Calculated properties

- orthorhombic Si4 Ta1 Ti3 [Pmmm], neutral vacant Ti site (site 1 of 3), 32-atom cell, from the pure elements: PBE (remark: doubtful: it includes the strain energy of another functional's geometry) ΔEf 1.7 eV
- monoclinic Ca1 Cl6 Mg2 [C2/m], 2D sheet, 2 layers: HSE06 calculated lowest direct bandgap 6.939 eV